DFT results

Q: What does rev-vdW-DF2 give for tetragonal Cs2TaSBr5 [I4mm, #107] (remark: doubtful)?
A: The hole conductivity effective mass (directional harmonic mean) is 1.367 m0.

Q: What does MACE-MPA-0 (machine-learned potential) give for orthorhombic Nb2BC [Amm2, #38] (on the lattice of V2BC)?
A: The minimum optical phonon frequency ω_min at the Γ point (imaginary modes negative) is 278.4 cm⁻¹.

Q: What does HSEsol give for rhombohedral NaBiSeTe [R3m, #160]?
A: The calculated energy gap is 1.68 eV.

Q: What does MACE-MPA-0 (machine-learned potential) give for tetragonal PdNiCuAl [I-4m2, #119]?
A: The formation energy from the elements is -0.46 eV atom⁻¹.

Task: estimate the HSE06 result for Mg3Zn3S2Se4 [Cm].
Answer: d_min(Se–first shell) 2.453 Å and first-shell Se bond distance (max.) 2.592 Å

Q: What does rVV10 give for MoWSe3Te [P3m1]?
A: The minimum optical phonon frequency ω_min at the Γ point (imaginary modes negative) is 21.88 cm⁻¹.

Q: What does LDA give for cubic RuCuP [F-43m, #216]?
A: The volume per atom is 13.0 Å³/atom.

Task: estimate the TM result for famatinite Cu3SbS4 (+1.6% biaxial strain in the (100) plane).
Answer: mean density of states in a window of roughly ±0.2 eV centred on EF 0.179 states/eV per atom